Computed values

According to rVV10, Al2B2PN3 in P-6m2, hexagonal (remark: doubtful: the cell and its end members may not have kept one structure) has an E_mix (ref. AlBN2 and AlBP2, both P-6m2) of 1174 meV atom⁻¹.
According to GGA-PBEsol, Cs4Sb3AsP2 in Cm, monoclinic (remark: doubtful: it includes the strain energy of another functional's geometry) has an enthalpy of formation of -0.36 eV per atom.
At the rev-vdW-DF2 level, a (001) slab of eta-AuSn4 in Ccce, orthorhombic (slab thickness = 10.0 Å) (remark: doubtful: it includes the strain energy of another functional's geometry) shows a surface energy σ of 0.62 J m-2.
At the GGA-PBE level, LiAgO in I4/mmm, tetragonal shows a G_VRH of 23.56 GPa, a Young's modulus (Voigt–Reuss–Hill average) of 62.98 GPa, a single-crystal elastic constant C11 of 103.5 GPa, a single-crystal elastic constant C12 of 68.50 GPa, a single-crystal elastic constant C13 of 39.45 GPa and a single-crystal elastic constant C33 of 87.54 GPa.
According to MACE-MPA-0 (machine-learned potential), Pt2SeTe3 in Cm has a volume of 25.1 Å^3/atom.
At the GGA-PBEsol level, a (11-20) slab of B2NP in P3m1, trigonal (slab thickness = 5.8 Å) shows an IP of 5.31 eV.
At the LDA level, NbMoS2Se2 in Pm (remark: doubtful: it includes the strain energy of another functional's geometry) shows an enthalpy of formation of -1.00 eV per atom.
At the RPBE level, a (100) slab of SnGeO4 in Cmmm, orthorhombic (slab thickness = 12.9 Å) shows an IP of 7.70 eV.
At the GGA-PBE level, a (100) slab of B27 titanium monosilicide (slab thickness = 13.1 Å) shows an electron work function of 2.95 eV.
At the PET-OMAD-S (machine-learned potential) level, monoclinic Nb6C5 shows an enthalpy of formation of -0.70 eV per atom.
According to LDA, an atomically thin sheet of α-tin monosulfide in Pnma, orthorhombic (1-layer slab) has an IP of 4.88 eV. In experiments on SnS (Pnma), the ionisation energy is 4.71 eV (single crystal, 300 K, XPS).
At the PBE+D3(BJ) level, an atomically thin sheet of Bi2Te2Se in R3m, rhombohedral (1-layer slab) (remark: doubtful) shows an IP of 5.33 eV.
According to PET-OMat-S (machine-learned potential), HfTi2NbN4 in C2/m, monoclinic has a B0 of 263 GPa.
According to AM05, a (001) slab of CrB-type BaPb (slab thickness = 14.4 Å) has a surface energy σ of 0.54 J m-2.
At the r²SCAN+rVV10 level, HfTiSe2Te2 in P2/m, monoclinic shows a density of states within about 0.2 eV of the Fermi energy of 0.241 states/eV per atom.
According to rVV10, a (110) slab of CsCl-type ScRh (slab thickness = 13.5 Å) (remark: doubtful) has a surface energy σ of 1.76 J m-2.
According to r²SCAN+D3(BJ), a (110) slab of AuAlGa in F-43m, cubic (slab thickness = 10.6 Å) (remark: doubtful: it includes the strain energy of another functional's geometry) has a surface energy σ of 1.35 J m-2.
At the r²SCAN level, a (0001) slab of Ni2In3 in P-3m1, trigonal (slab thickness = 5.4 Å) (remark: doubtful: it includes the strain energy of another functional's geometry) shows a surface energy σ of 1.12 J m-2.
At the PBE+D3 level, Cd2ZnTe3 in I-4m2, tetragonal (remark: doubtful: it includes the strain energy of another functional's geometry) shows an enthalpy of formation of -0.32 eV per atom.
According to rev-vdW-DF2, an atomically thin sheet of GeBi2Te4 in R3m, rhombohedral (1-layer slab) (remark: doubtful) has an IP of 5.43 eV.
At the PET-MAD-S 1.6 (machine-learned potential) level, the neutral point defect V_{Hf} in HfPtSi in Pnma, orthorhombic (24-site supercell, all Δμ = 0 relative to the elemental phases) shows a ΔEf of 3.49 eV.
At the PET-OMat-S+D3(BJ) (machine-learned potential) level, alpha-bismuth telluride shows an enthalpy of formation of -0.22 eV per atom. In the lab, it shows a formation enthalpy of -77.38 kJ/mol (273 K, metal solution calorimetry).
At the GGA-PBE level, GaAl2N3 in Cm, monoclinic shows a relative permittivity εr (electronic contribution, averaged over directions) of 4.966.
According to PBE+D3(BJ), an atomically thin sheet of HfPtSSe3 in Pm, monoclinic (2-layer-thick film) has a nearest-neighbor distance averaged over all atoms of 2.497 angstrom, a z_max − z_min of the atomic positions of 9.095 angstrom and an average spacing between neighboring layers of 5.806 angstrom.